Crystal  Symmetry  System  Functional  Remark  Lowest zone-center optical phonon frequency (negative if imaginary) [1/cm]
RbNaZn3O4  Cm  -  MACE-MPA-0 (machine-learned potential)  -  77.31
Ag₅Cu  P4/mmm  -  EAM (force field)  -  58.33
Li₄Ta₃NbO₁₂  Im3̄m  -  SevenNet-0 (machine-learned potential)  -  -256.3
C18H8N4O2  P21/c  -  MACE-MPA-0+D3(BJ) (machine-learned potential)  doubtful: it relaxed to a cell whose proportions differ from the given one's by over 8%  26.60
CsCdSb  P6₃mc  -  MACE-MPA-0 (machine-learned potential)  -  11.18
Co₂AgCu₃  P4/mmm  -  PET-OMat-S (machine-learned potential)  -  73.18
Pb₃GeO₅  P4̄3m  -  MACE-MPA-0 (machine-learned potential)  -  -155.1
Mg₄STe₃  P3m1  -  PET-OMat-S (machine-learned potential)  -  28.74
AmOBr  -  two-dimensional (2D) nanosheet, +2.25% biaxial strain in its plane  DFT (r2SCAN)  doubtful  57.08
La8Au2Ag  C2/m  -  PET-MAD-S 1.6 (machine-learned potential)  -  -28.21
W₂CrMn  Fm3̄m  -  rev-vdW-DF2  -  154.8
Ni₉ZnSn₂  P4/mmm  -  SevenNet-0 (machine-learned potential)  -  77.67
LiYCu₄  F4̄3m  -  PET-MAD-S 1.6 (machine-learned potential)  -  123.1
MoCr₂C  Cmcm  -  PET-OMat-S (machine-learned potential)  -  154.9
CoPtGe₈  C222  -  PET-OMat-S (machine-learned potential)  -  75.16
BeHgSiSe₄  I4̄  -  DFT-PBEsol  -  53.01